DFT results

crystal; system; method; remark; oxygen–gallium bond length [angstrom]; surface–adsorbate O–Zr bond length [angstrom]
a-InGaZnO4 with OH coverage of 6.9 nm⁻²; "surface O atom (bonded to Ga, and to Zr of the adsorbate; 0.5 Å below the adsorbate-free surface's top heavy atom) beside the adsorbed product of the step O-Zr(NEtMe)3* + H2O → O-Zr(NEtMe)2(OH)* + HNEtMe (earlier: Zr(NEtMe)4 binds at O-H and loses NEtMe as HNEtMe), coverage 0.86 × 10¹⁴ cm⁻²"; r2SCAN+rVV10; "one small patch, and a learned potential made the glass; the surface is metastable, as it has a lower form; the product may have lower forms"; 1.81; 1.95